Q: What does PET-MAD-S 1.6+D3(BJ) (machine-learned potential) give for Na2LiCa6N3Se3 [C2/m] (+3% biaxial strain in the (100) plane)?
A: The total energy per atom referenced to zero strain is 14.15 meV atom⁻¹ and the average in-plane normal stress (+ tensile, − compressive) is 3.704 GPa.

Q: What does r²SCAN give for ordered Sn₀.₆Ge₀.₁Si₀.₃ [R3m] (+1.5% biaxial strain in the (0001) plane)?
A: The total energy per atom referenced to zero strain is 4.399 meV atom⁻¹ and the average in-plane normal stress (+ tensile, − compressive) is 1.667 GPa.

Task: estimate the GGA-PBEsol result for Sn4Ge4SeSTe6 [Pm] (-1% biaxial strain in the (001) plane).
Answer: total energy per atom referenced to zero strain 1.519 meV atom⁻¹ and average in-plane normal stress (+ tensile, − compressive) -0.844 GPa

Task: estimate the GGA-PBEsol result for CaBi₂O₆ [P-31m] (+1% biaxial strain in the (10-10) plane, other dimensions held).
Answer: total energy per atom referenced to zero strain 1.296 meV atom⁻¹ and average in-plane normal stress (+ tensile, − compressive) 1.798 GPa

Q: What does SevenNet-l3i5 (machine-learned potential) give for V₃B₂ [P4/mbm] (+1.6% biaxial strain in the (001) plane, other dimensions held)?
A: The total energy per atom referenced to zero strain is 9.348 meV atom⁻¹ and the average in-plane normal stress (+ tensile, − compressive) is 9.150 GPa.

Task: estimate the PET-OMat-S (machine-learned potential) result for UNi2Ge2 [I4/mmm] (+2% biaxial strain in the (100) plane).
Answer: total energy per atom referenced to zero strain 6.436 meV atom⁻¹ and average in-plane normal stress (+ tensile, − compressive) 3.175 GPa

Task: estimate the r²SCAN result for Sn₂Ge₂SeTe₃ [Cm] (+4.5% shear strain between [010] and [001]).
Answer: total energy per atom referenced to zero strain 5.395 meV atom⁻¹ and shear stress component 1.293 GPa

Task: estimate the HSE result for B2 MnPd (+2.4% biaxial strain in the (001) plane, other dimensions held) (remark: not the ground state; doubtful).
Answer: total energy per atom referenced to zero strain 8.692 meV atom⁻¹

Task: estimate the GFN1-xTB (tight binding) result for NbW₈ [I4/mmm] (-1.5% biaxial strain in the (001) plane).
Answer: total energy per atom referenced to zero strain 9.609 meV atom⁻¹ and average in-plane normal stress (+ tensile, − compressive) -6.307 GPa

Task: estimate the PET-OMat-S (machine-learned potential) result for Rh₄Co₅Ni [P-6m2] (+2% uniaxial strain along [11-20]).
Answer: total energy per atom referenced to zero strain 4.073 meV atom⁻¹ and uniaxial stress σ (positive in tension) 5.102 GPa

Q: What does vdW-DF3-opt1 give for La₅Y₃Sb₈ [R-3m] (+2.25% biaxial strain in the (0001) plane)?
A: The total energy per atom referenced to zero strain is 8.049 meV atom⁻¹ and the average in-plane normal stress (+ tensile, − compressive) is 1.850 GPa.

Q: What does PET-OMAD-S (machine-learned potential) give for V₃Mo₄ [I4/mmm] (-1.5% biaxial strain in the (110) plane)?
A: The total energy per atom referenced to zero strain is 5.475 meV atom⁻¹ and the average in-plane normal stress (+ tensile, − compressive) is -4.280 GPa.